Calculated properties

Within DFT-PBEsol, the (11-20) surface of Ti3AgS6 (R-3) (11.7 Å film) is found to have a workfunction of 5.46 eV.

The (010) surface plane of ordered Mg0.2Cd0.2Hg0.6Te (Imm2) (9.2 Å slab) was studied in MS1, where its conduction band minimum below the vacuum level equals 4.18 eV.

The (001) surface plane of Pt2 Ta1 (Cmcm) (4.7 Å slab) was studied in DFT-HSE06, where its density of states within about 0.2 eV of the Fermi energy equals 0.521 states/eV per atom.

The (100) surface plane of Cr1 F8 Mn2 Sr1 (Cmmm) (10.5 Å slab) was studied in PBEsol+DMFT (remark: not the ground state), where its max. long-lived d moment (PM state) equals 4.926 Bohr magnetons and its largest instantaneous d-electron local moment equals 4.934 Bohr magnetons.

The (110) surface plane of Cr1 W1 (Pm-3m) (8.5 Å slab) was studied in DFT (LDA), where its density of states within about 0.2 eV of the Fermi energy equals 1.060 states/eV per atom.

Within DFT-HSE06, the (10-10) surface plane of Al1 La6 Sb2 (P-62m) (22.0 Å slab) is found to have a workfunction of 2.74 eV.

A Sn_In center in ordered In0.4Al0.6P (C2) (1 out of 6) was studied in DFT-r2SCAN, where its cell length a equals 12.55 Å, its b equals 5.644 Å, its lattice constant c equals 8.933 Å, its ⟨dNN⟩ (dopant site, 4-fold coordination) equals 2.608 Å and its change in average atomic volume equals 0.485 %.

Within HSEsol, a Ge_Sb center (next to 3 Ag) in Ag1 Au1 Ba2 Sb2 (P-6m2) (1 out of 8) is found to have a density of states within about 0.4 eV of the Fermi energy of 0.172 states/eV per atom.

An In_Si center (next to 4 Ge) in Ge8 Si3 Sn3 (P1) (1 out of 6) was studied in SG4 (remark: doubtful: it includes the strain energy of another functional's geometry), where its substitution energy E_sub equals 0.27 eV.

The (100) surface plane of Co1 Ir1 Si2 Sr1 (I-4m2) (8.0 Å slab) was studied in SevenNet-0 (machine-learned potential), where its E_surf equals 1.09 J m⁻².

Within PBEsol+SOC, the (111) surface plane of Pt3 Tm1 (Pm-3m) (4.7 Å slab) is found to have a net spin moment of 0.38 μB/atom.

Within DFT-HSE06, a Sc_Ga^× center in Ga1 Ru2 Sc4 Sn1 (R-3m) (supercell of 32 atoms) is found to have a density of states within about 0.4 eV of the Fermi energy of 0.420 states/eV per atom.

Within DFT-HSE06, Fe1 O3 Sr2 (Immm) is found to have a net spin moment of 0.67 μB/atom.

Within DFT-HSE06, the (0001) surface plane of Ag2 S2 Sr1 (P-3m1) (20.7 Å slab) is found to have a theoretical band-gap energy of 1.76 eV.

The (100) surface plane of ordered Sr0.5Ca0.5TiO3 (I-42m) (5.4 Å slab) was studied in DFT-r2SCAN, where its ionization potential equals 5.82 eV.

Within BEEF-vdW, Cu2 Mg1 O8 P2 (P1) is found to have a max. atomic spin moment ms of 0.608 Bohr magnetons.